Simulation summary

With rev-vdW-DF2, we obtain for an adlayer of Me-amd on Si-terminated CoSi2(111) (1.12 nm² cell, Me-amd: N,N'-dimethylacetamidinate) (remark: not checked against measurements) an adlayer formation energy per adsorbate at 0.9 nm⁻², from CH4(g), NH3(g) and H2(g) of 3.01 eV, an adlayer formation energy per adsorbate at 1.8 nm⁻², from CH4(g), NH3(g) and H2(g) of 3.15 eV, an adlayer formation energy per adsorbate at 2.7 nm⁻², from CH4(g), NH3(g) and H2(g) of 3.29 eV and an adlayer formation energy per adsorbate at 3.6 nm⁻², from CH4(g), NH3(g) and H2(g) of 3.61 eV.
With r2SCAN ΔSCF on r2SCAN+rVV10 geometries, we obtain for a Ga atom (in C2H6Ga; bonded to 2 C, and to 2 O of the surface) of the adsorbed product of the step O-H* + GaMe3 → O-GaMe2* + CH4 on hydroxylated wurtzite ZnO(0001), with 5.6 bridging OH per nm² (coverage 0.92 per nm²) (remark: its lab check passed, but had no case like this; the slab has an unscreened polarization field; the slab's own field lowers the top's lines by roughly 0.2 eV against the substrate's; its calibration, in a metal, may not carry over; the product may have lower forms) an E_B(Ga 2p3/2) (adsorbate-free surface E_vac = 0, calibrated to one experimental line) of 1119.70 eV.
With transition-state theory on rev-vdW-DF2//r2SCAN+rVV10, we obtain for the reaction C2H5S* + H2 → EtSH + H* at a full inhibitor layer of ethanethiol (bound by EtSH → C2H5S* + ½ H2; 5.9 per nm²) on clean Mo(110) surface (1.54 nm² surface unit cell, gas-phase pressure of 10 Pa) (remark: r2SCAN+rVV10 missed its lab check on layers' densities and losses; a higher saddle may lie on the way; an unconfirmed saddle; with estimated vibrations) a log10 of the reaction probability per impingement at T = 250 °C of -12.1.
With B3LYP-D4/C-PCM with no outer waters, we obtain for aqueous [Ti(C6H5O7)(OH)(H2O)2] (distorted octahedral, singlet, ligand bound by 1 alcohol O and 2 carboxyl O, protonated at carboxyl O; ligand, in any protonation state: citrate) a highest harmonic frequency of 3824 cm-1.
Calculations on gaseous ReCl2 (name: rhenium dichloride) with ωB97M-V without VV10//ωB97X-D3(BJ) (remark: not checked against measurements) yield an α_iso (static, electronic) of 10.3 Å³.
With DFT-r2SCAN, we obtain for defect complex of Ge_In and H near the interface of amorphous HfO2 on amorphous In3GaZn2O8 (within non-crystalline In3GaZn2O8, 3.3 Å from interface no. 1) (remark: one site in one model; not checked against measurements) a binding energy with respect to atomic H (positive = exothermic binding), q = +1 → +1 of 1.85 eV.
With r2SCAN+rVV10, we obtain for Mg/Zr co-substituted wurtzite AlN with cation-site fractions of 12.5% Mg and 12.5% Zr (stress-free, Al36Mg6Zr6N48 SQS supercell, one configuration) a √(C_33^D/ρ) of 9.13 km/s.
With LAK on r2SCAN geometries, we obtain for a Ga atom (bonded to 4 O; 3.94 Å from the defect) at an O vacancy (charge 0; the missing O was bonded to 2 In and 1 Ga; nearest metals In at 1.6 Å, In at 1.8 Å, Ga at 2.2 Å, Ga at 3.6 Å and Ga at 3.7 Å) in amorphous indium-gallium oxide (1:1 In:Ga) (remark: such values missed their lab check; a learned potential made the glass) a NQCC C_Q for Ga-71 of 6.9 MHz.
With r2SCAN+rVV10, we obtain for the reaction Si-H + HF → Si-F + H2 of one molecule with one Si-H bond in amorphous hydrogenated silicon carbonitride (a-SiCN:H) containing 21 at.% hydrogen (Si46N32C26H28 model) (at one 1.49 Å bond picked as typical, with the attacked Si bonded to H at 1.49, N at 1.81, C at 1.94 and C at 2.13 Å, and the leaving H to 1 Si, with the molecule beside it, before it reacts) (remark: the glass is a bond-switching model) an interatomic distance from the attacked Si center to the leaving-group H of 1.49 Å, a Si–F distance (attacked atom to the molecule's F) of 5.55 Å, a separation between the incoming molecule's F and the transferred H of 1.15 Å and a distance between the leaving H and the transferred H of 5.57 Å.
With HSE06 (partly with r2SCAN force constants) + T-matrix, we obtain for a Ni interstitial in AlN (aluminium nitride) (zero net charge) (remark: not checked against measurements) a phonon frequency at the scattering resonance of 4.5 THz.
With DFT-HSE06, we obtain for Pd on Si's site in 4H-SiC (P63mc) (on the 2b site with 4 C neighbours at a mean 1.89 Å) (remark: less sure for a partly filled d or f shell; the host's gap may be too narrow) a trap level E_t − E_v (2+/+) of 0.38 eV, a trap depth E_c − E_t (2+/+) of 2.76 eV, a trap level E_t − E_v (+/0) of 0.95 eV, a trap depth E_c − E_t (+/0) of 2.19 eV, a trap level E_t − E_v (0/−) of 1.48 eV and a trap depth E_c − E_t (0/−) of 1.66 eV.
Calculations on vapor-phase IrCl(NH2) splitting into neutral IrCl and NH2 fragments with PBE0-D3(BJ)//ωB97X-D3(BJ) (remark: not checked against measurements; a ground state's spin is unsure) yield a BDE at 0 K of 3.46 eV.
Calculations on Cp adsorbates on Mo3Si(110) with Si termination (supercell area of 2.03 nm²) with r2SCAN+rVV10//rev-vdW-DF2 (remark: not checked against measurements) yield a mean reaction energy per adsorbate for forming the adlayer from CH4(g) and H2(g), at 0.5 nm⁻² of 5.88 eV, a mean reaction energy per adsorbate for forming the adlayer from CH4(g) and H2(g), at 1.5 nm⁻² of 5.92 eV, a mean reaction energy per adsorbate for forming the adlayer from CH4(g) and H2(g), at 2.0 nm⁻² of 5.93 eV, a mean reaction energy per adsorbate for forming the adlayer from CH4(g) and H2(g), at 2.5 nm⁻² of 5.96 eV, a mean reaction energy per adsorbate for forming the adlayer from CH4(g) and H2(g), at 3.0 nm⁻² of 6.04 eV and a mean reaction energy per adsorbate for forming the adlayer from CH4(g) and H2(g), at 3.4 nm⁻² of 6.12 eV.
Calculations on a free-standing (001) slab of polar orthorhombic (Pca21) ZrO2 with 4 cation layers (polarized along c, with OH⁻ and H⁺ bound to the positive and negative surfaces respectively, each at a coverage of 1 per 27 Å²) with HSE06 on r2SCAN+rVV10 geometries (remark: not checked against measurements; sensitive to the arrangement of H; the k-mesh can miss a band edge) yield an ionisation energy E_I on the P+ side of 7.11 eV, an ionization potential (IP) of the negative polar face of 7.17 eV, a depth of the conduction band minimum below the vacuum level of the positive polar face of 2.35 eV, an electron affinity E_vac − E_C on the side with negative bound polarization charge of 2.41 eV and a theoretical E_gap (counting any surface states) of 4.76 eV.
Calculations on an isolated pair of neutral He and F atoms (lowest electronic state found, relative to the separate atoms) with scalar-relativistic PBE0 (remark: not checked against measurements) yield a two-body interaction energy at 0.6 Å separation of 24.66 eV, a two-body interaction energy at 0.7 Å separation of 16.04 eV, a two-body interaction energy at 0.8 Å separation of 11.21 eV, a two-body interaction energy at 0.9 Å separation of 7.657 eV, a two-body interaction energy at 1 Å separation of 5.063 eV and a two-body interaction energy at 1.1 Å separation of 3.303 eV.
Calculations on the reaction [C2H5S]* + HfCl4 → Cl* + [C2H5S]HfCl3 at a full inhibitor layer of ethanethiol (bound by EtSH + OH* → C2H5S* + H2O; 3.3 per nm²) on amorphous HfO2 with 6.7 OH per nm² (1.19 nm² cell) with rev-vdW-DF2//r2SCAN+rVV10 (remark: not checked against measurements; from a constrained structure, not a true saddle; one patch of a glass that a learned potential made; the constraint may raise the top; the products lie above the transition state) yield a ΔE‡ relative to the separated reactants of -0.35 eV.
With B3LYP-D4/C-PCM, we obtain for the first intermediate in the aqueous cleavage of the Si-N bond of Si(NH2)2F-NHSiH3 (a cluster model of silicon nitride) by water (helped by acetic acid) (3 further explicit waters, etchant at 1 mol/L, associative path; at this point: adduct) a r(Si–N_leaving) of 1.721 Å, an internuclear separation R(Si–O) of the new bond of 1.875 Å and a new bond–leaving group bond angle of 89 degrees.
With scalar-relativistic Hartree-Fock, we obtain for a single gas-phase pair of neutral Al and Sn atoms (lowest-lying state found, measured from the free-atom dissociation limit) (remark: not checked against measurements) a two-body interaction energy at 0.6 Å separation of 719.1 eV, a two-body interaction energy at 0.7 Å separation of 449.2 eV, a two-body interaction energy at 0.8 Å separation of 282.5 eV, a two-body interaction energy at 0.9 Å separation of 175.0 eV, a two-body interaction energy at 1 Å separation of 110.9 eV and a two-body interaction energy at 1.1 Å separation of 72.40 eV.
With r2SCAN+rVV10, we obtain for Ru(0001) slab, initially bare, with F surface coverage of 5.3 atoms per square nanometre (0.76 nm² supercell) a Q_Bader (mean, before modification) of surface Ru that ends up bonded to 1 added F of -0.06 e, a mean net atomic charge (Bader) after modification, surface Ru with 1 added F neighbors of 0.18 e, a mean Ru–Ru back-bond length before modification, for back bonds that stay intact, surface Ru bonded to 1 of the added F of 2.656 Å and a mean bond distance from surface Ru carrying 1 added F to its back-bonded Ru neighbors, intact bonds, after modification of 2.654 Å.
Calculations on an In vacancy adjacent to a Zn atom occupying an In lattice site in c-indium sesquioxide (charge -1, spin 1/2, on the In site with 6 O at a mean 2.18 Å and the In site with 6 O at a mean 2.19 Å, about C1 symmetry, nucleus: O with 4 In at 2.16 to 2.26 Å, 3.62 Å from the atom with the most spin) with DD-PBE0 on HSE06 geometries yield an a_iso(¹⁷O) of -4.79 MHz, an axial component of the ¹⁷O hyperfine tensor, (A∥ − A_iso)/2 of -2.79 MHz, a ¹⁷O quadrupole coupling constant of -1.11 MHz and a Voronoi atomic spin population ρ of 0.014 electrons.
With r2SCAN+rVV10, we obtain for a BaTiO3(001) thin-film capacitor (polar tetragonal P4mm phase) with Ir-terminated IrAl(001) electrodes at zero bias (short circuit) (16 cation planes thick, ending in TiO2 below and BaO above, CsCl-type IrAl strained to fit the film, abrupt single-domain model, polarized toward the top interface, planes counted from the interface that the polarization points away from) (remark: not checked against measurements; the electrode is strained by up to 6.2%) an out-of-plane polar off-centering of cations relative to anions in cation plane 1 of 0.07 Å, an out-of-plane polar off-centering of cations relative to anions in cation plane 2 of 0.15 Å, an out-of-plane polar off-centering of cations relative to anions in cation plane 3 of 0.16 Å, an out-of-plane polar off-centering of cations relative to anions in cation plane 4 of 0.15 Å, an out-of-plane polar off-centering of cations relative to anions in cation plane 5 of 0.16 Å and an out-of-plane polar off-centering of cations relative to anions in cation plane 6 of 0.15 Å.
With DFT-r2SCAN, we obtain for an O atom (bonded to 1 In, 1 Ga and 2 Zn; 3.44 Å from the defect) at interstitial H (charge -1; as a hydroxyl; nearest metals Zn at 2.6 Å, In at 2.8 Å, Ga at 2.9 Å, Ga at 2.9 Å and In at 3.1 Å) in a-InGaZnO4 (low density, 5.53 g/cc) (remark: not checked against measurements; a learned potential made the glass; it may ionize in a larger cell; metals trap two of the electrons, and in HSE06 such forms are almost never as stable as charge +1; without the cell's charged background, about 0.2 eV higher per unit of positive charge; with the core hole its sign may differ) a ΔE_B(O 1s, initial state) with respect to the pristine-film O average of -0.17 eV and an initial-state ΔBE(O 1s) vs. the same atom without the defect of -0.36 eV.
With r2SCAN+rVV10, we obtain for the reaction Hf(MeCp)2Me(OMe) → Hf(MeCp)2(OMe)* + Me* (Hf(MeCp)2Me(OMe) = methoxo(methyl)bis(methylcyclopentadienyl)hafnium) on amorphous Al2O3 film surface with an areal OH density of 7.2/nm² (surface cell area 2.22 nm²) (remark: not checked against measurements; one patch of a glass that a learned potential made; other bonds change too; the slab has a lower form) a final-state energy with products adsorbed, relative to reactants at infinite separation of -0.76 eV.
With r2SCAN+rVV10, we obtain for SrCp2 adsorbed on bare Cu(111) (adsorbed without dissociation, 1.14/nm²) a total Bader charge summed over the adsorbate atoms, net of nuclear charge of 0.19 e and an adsorption-induced work function change of -0.26 eV.
With PBEsol + Boltzmann transport, we obtain for CuNiSb2 (P-3m1) (remark: the same calculation in r2SCAN missed its lab check) a ρ_a(295 K), phonon-limited of 7.38 μΩ-cm, a c-axis phonon-limited resistivity at 295 K of 12.4 μΩ-cm and an orientationally averaged phonon-limited resistivity at 295 K of 8.54 μΩ-cm.
With HSE06-D3(BJ)//r2SCAN+rVV10, we obtain for the reaction [C5H7O2]* + HfCl4 → Cl* + [C5H7O2]HfCl3* at a full inhibitor layer of acetylacetone (enol) (bound by Hacac + OH* → C5H7O2* + H2O; 2.8 per nm²) on Cu2O(100) with 5.6 bridging OH per nm² (a model of copper's native oxide) (1.43 nm² cell) (remark: not checked against measurements; from a constrained structure, not a true saddle) a ΔE‡ relative to the separated reactants of 0.01 eV and an energy barrier with respect to the adsorbed state of 0.45 eV.
Calculations on the reaction LaBr3(g) → LaBr2(g) + Br(g) with B2GP-PLYP-D3(BJ)//ωB97X-D3(BJ) (remark: not checked against measurements) yield a BDE at 0 K of 4.63 eV.
Calculations on oxygen vacancy in amorphous indium–gallium–zinc oxide (In:Ga:Zn atomic ratio 1:1:4) (averaged over 3 sites, each O site surrounded by 1 Ga + 3 Zn, Fermi level at the conduction band minimum, referenced to ½O2) with DFT-HSE06 (remark: a learned potential made the glass; not checked against measurements) yield an E^f (q = +2) of 3.15 eV.
With DFT-r2SCAN, we obtain for an In atom (neighbours O at 2.15, 2.18, 2.19, 2.23, 2.23 and 2.32 Å; nearest metal Zn at 3.15 Å; 3.06 Å from the defect) at interstitial H (charge 0; as H on metal; nearest metals Zn at 2.0 Å, In at 2.2 Å, Zn at 2.6 Å, In at 2.8 Å and In at 3.1 Å) in amorphous 4:1:1 indium-gallium-zinc oxide (remark: a learned potential made the glass; the structure isn't a minimum in HSE06; this form is never the stable one in HSE06) a N_s↑ − N_s↓ in the atom's PAW sphere of -0.001 electrons, a n_p↑ − n_p↓ within the atomic PAW sphere of -0.001 electrons and a d contribution to the atomic spin moment inside the PAW sphere of 0.000 electrons.
Calculations on a C atom occupying an O lattice site in alpha-quartz silicon(IV) oxide (charge +1, spin 1/2, about C1 symmetry, nucleus: O with 2 Si at 1.60 to 1.61 Å, 2.63 Å from the atom with the most spin) with r2SCAN on HSE06 geometries (remark: this charge is never the stable one; in a test radical the isotropic part was over 25% off the all-electron value) yield an a_iso(¹⁷O) of -27.7 MHz and an axial component of the ¹⁷O hyperfine tensor, (A∥ − A_iso)/2 of -3.06 MHz.
Calculations on the etch step (*Si)3Si(OH) + HF(g) → (*Si)3SiF + H2O(g) (HF replacing OH) on Si(111), with one OH on each top Si atom (1.15 nm² cell) with r2SCAN+rVV10 yield an interatomic Si-F distance in the activated complex (bond made by the reaction) of 2.23 Å, an interatomic O-H distance in the activated complex (bond made by the reaction) of 0.99 Å, a F-H separation at the saddle point (bond broken in the reaction) of 1.68 Å, a Si-O separation at the saddle point (bond broken in the reaction) of 1.83 Å and a lower bound on the imaginary-mode wavenumber of the transition state of 223 cm-1.
Calculations on the H-transfer step from adsorbed CH3CH2CHCH2 to the Rh(211) surface, CH3CH2CHCH2* → CH3CHCHCH2* + H* with harmonic transition-state theory on optB88-vdW//rev-vdW-DF2 (remark: the same calculation in rev-vdW-DF2 missed its lab check on barriers) yield a log10 k_f(200 °C) in s⁻¹ of 12.3, a log10 k_f(300 °C) in s⁻¹ of 12.4, a log10 k_f(400 °C) in s⁻¹ of 12.5, a lg(k_rev/s⁻¹) at 300 °C, site-normalised, unit coverages of 6.4 and a common logarithm of the reaction probability per molecule striking the surface from the gas at 300 °C of 0.0.